Simulation summary

At the r2SCAN+rVV10 level, the etch step *MoI + *I → MoI2(g) (the Mo is an adatom, and takes I from the terrace) on Mo(110) with 3.6 I/nm² on the terrace (1.12 nm² cell) (remark: other bonds change too) shows a Bader charge of the reacting I atom in the activated complex of -0.47 e. According to r2SCAN+rVV10, the etch step *Cu + *I → CuI(g) (the Cu is an adatom, and takes I from the terrace) on Cu(111) with 1.1 I/nm² on the terrace (0.88 nm² cell) has a Bader charge of the reacting I atom in the activated complex of -0.34 e.